| Formula | Space group | Functional | Remark | Electron-phonon resistivity at 295 K along [100] [μΩ cm] | b-axis phonon-limited resistivity at 295 K [μΩ cm] | ρ_c(295 K), phonon-limited [μΩ cm] | Orientationally averaged phonon-limited resistivity at 295 K [μΩ cm] |
|---|---|---|---|---|---|---|---|
| orthorhombic YCoGe₂ | No. 63 | RPBE + Boltzmann transport | the same calculation in r2SCAN missed its lab check | 21.4 | 70.2 | 16.9 | 24.9 |